DFT results

PBEsol ΔSCF on r²SCAN+rVV10 geometries run on clean Si-Co-Si trilayer-terminated CoSi2(111), surface Co atom (bonded to 7 Si, and to Si of the adsorbate; 0.5 Å below the adsorbate-free surface's top heavy atom) beside reacted SiH3Cl (split into SiH3 (on Co and Si) and Cl (on Co and Si)), θ = 0.91 nm⁻² (remark: its lab check passed, but had no case like this; other products may be lower) finished: core-level Co 2p3/2 binding-energy shift (relative to the substrate's own line) = 0.27 eV
DFT (PBEsol) run on AlN in the NaCl (B1) structure containing 8.33% zinc and 4.17% vanadium on the metal sites, fully relaxed, single Al42Zn4V2N48 SQS (remark: not checked against measurements) finished: lattice constant a = 4.076 Å
r²SCAN+rVV10 run on BH3 adsorbed on a bare TiN(100) slab, molecular adsorption, coverage 0.86 nm⁻² finished: shortest bond from adsorbate B to surface Ti = 2.51 Å, shortest bond from adsorbate H to surface Ti = 2.02 Å, shortest bond from adsorbate B to surface N = 1.54 Å, largest change in B-H bond length on adsorption = 0.080 Å
r²SCAN+rVV10 run on a bilayer of MoSSe (S-Mo-Se from the bottom) with its upper layer shifted 1/6 of the cell's long diagonal from AbA AcA stacking, sites lettered from the bottom, anions in capitals, AbA BaB is at 1/3 (remark: not checked against measurements) finished: energy relative to AbA BaB stacking = 44.60 meV per unit cell, interlayer spacing between the facing atomic planes = 3.515 Å, electrostatic potential step (vacuum above minus below) = 1411.9 mV
optB88-vdW//rev-vdW-DF2 run on surface reaction TiCl4(ads) + AlH3(ads) → AlH3Cl(ads) + TiCl3(ads) on Al-terminated Al3Ti(110) (remark: this method puts whole depositions too far uphill) finished: reaction energy (each species adsorbed separately) = 0.29 eV
one-shot HSE06 on r²SCAN+rVV10 orbitals and geometries run on a free-standing (111) film of 2 cation layers cut from polar orthorhombic (Pca21) HfO2, polar axis c, in-plane lattice relaxed, with areas as cut, bare, faces named by its polarization as cut (remark: not checked against measurements) finished: energy of the crystal that it was cut from relative to the bulk monoclinic (P21/c) phase = 71.9 meV per cation
ωB97M-V/SMD//B3LYP-D4 run on the aqueous cleavage of the Ge-O bond of GeCl(OH)2-OGeH3 (a cluster model of GeO2) by HF2⁻, 3 further explicit waters, etchant at 1 mol/L, associative path (remark: this method missed its lab check) finished: Gibbs energy of the reactant complex relative to the separated reactants (25 °C) = 9.5 kJ/mol, Gibbs energy of the first transition state relative to the separated reactants (Ge-F forms, 25 °C) = 22.2 kJ/mol, Gibbs energy of the first intermediate relative to the separated reactants (adduct, 25 °C) = -3.7 kJ/mol, Gibbs energy of the second transition state relative to the separated reactants (H transfer, 25 °C) = 15.1 kJ/mol, Gibbs energy of the second intermediate relative to the separated reactants (adduct, 25 °C) = 14.8 kJ/mol, Gibbs energy of the third transition state relative to the separated reactants (Ge-O breaks, 25 °C) = 26.4 kJ/mol
rev-vdW-DF2 run on the reaction AlCl3F* → AlCl2F* + Cl* on Al-terminated γ-TiAl(110) (remark: this method puts whole depositions too far uphill) finished: reaction energy (each species adsorbed separately) = -0.19 eV
r²SCAN+rVV10 run on monoclinic P21/c ZrO2 co-doped with Al (6.25%) and V (6.25%) on the cation sublattice, fully relaxed, single Zr28Al2V2O64 SQS (remark: not checked against measurements) finished: Hill bulk modulus = 195 GPa, Hill shear modulus = 81 GPa
LAK on r²SCAN geometries run on Ge-substituted InGaZnO4 (R3m, 25% of the In sublattice, 3.1×10²¹ cm⁻³), layered Ga/Zn ordering, periodically repeated neutral impurities, r2SCAN lattice of the pure host crystal, spin-orbit coupling not included (remark: the same calculation in HSE06 missed its lab check) finished: theoretical change in the band gap (undoped host with as many electrons in jellium) = 0.034 eV, rise of the absorption edge (undoped host with as many electrons in jellium) = 2.003 eV, optical effective mass (undoped host with as many electrons in jellium) = 0.644 m_e, unscreened plasma energy (undoped host with as many electrons in jellium) = 2.56 eV
RPBE//rev-vdW-DF2 run on the reaction Mo((CH3)3CNH)(NH2)* + H* → Mo(NH2)* + (CH3)3CNH2* on Mo/N-terminated β-Mo2N(001) (remark: this method puts whole depositions too far uphill; the program warned about an electronic state) finished: reaction energy (each species adsorbed separately) = 0.96 eV
r2SCAN meta-GGA run on InGaZnO4 (amorphous, quench rate = 3 K/ps), In atom (bonded to 5 O at 2.02 to 2.21 Å), no defects, quench #4 (remark: such values missed their lab check, which had only other elements; a learned potential made the glass) finished: quadrupole coupling C_Q of ¹¹⁵In = -265 MHz, field-gradient asymmetry η = 0.48
r2SCAN meta-GGA run on tantalum vacancy in amorphous Ta75Si25, arithmetic mean over sites (remark: not checked against measurements; a learned potential made the glass; sites were chosen for an easy hop of the host's atom) finished: formation energy (against bulk Ta) = 2.81 eV
r²SCAN+rVV10 run on SiO2 glass, one HF molecule, transition state with closest guest–host pair H···O at 2.42 Å, in one cell's bottleneck, bounded by a ring of 10 Si plus 10 O and centred 2.52 Å from the nearest atom of the glass without the guest (remark: a learned potential made the glass; a lower path may be missing) finished: harmonic wavenumber of the guest with the glass held still (highest mode) = 4010 cm-1, harmonic wavenumber of the guest with the glass held still (2nd highest mode) = 220 cm-1, harmonic wavenumber of the guest with the glass held still (3rd highest mode) = 190 cm-1, harmonic wavenumber of the guest with the glass held still (4th highest mode) = 100 cm-1, harmonic wavenumber of the guest with the glass held still (5th highest mode) = 40 cm-1
transition-state theory on r²SCAN+rVV10 run on ZrO2 glass, reaction Zr-O + NH3 → Zr-NH2 + H-O of one molecule with one Zr-O bond, attack at the Zr of one ZrO7 unit, 2.02 Å bond taken as typical, leaving O shared by 3 Zr at 107° and 145° to this bond (remark: not checked against measurements; a learned potential made the glass; other bonds change too; the search is unsure in glasses with a metal; includes the molecule's move from another atom, where it may react more easily; rough, as the saddle's unstable mode wasn't resolved; the attacked bond doesn't fully break; no tunnelling or back reaction) finished: log10 of the rate constant in s⁻¹ (once the molecule is beside the bond, 400 °C) = 6.0, log10 of the rate constant in s⁻¹ (once the molecule is beside the bond, 900 °C) = 9.1
CCSD(T)//PBE0-D3(BJ) run on gas-phase reaction InH2(iPr) → InH + C3H8 (remark: not checked against measurements) finished: reaction enthalpy at 298 K = -45.1 kJ/mol